compound	space group	functional	elastic stiffness constant C11 [GPa]	elastic stiffness constant C12 [GPa]	elastic stiffness constant C13 [GPa]	elastic stiffness constant C33 [GPa]	elastic stiffness constant C44 [GPa]
BaTiSi3O9	No. 188	DFT-r2SCAN	196	68.8	83.5	223	59.3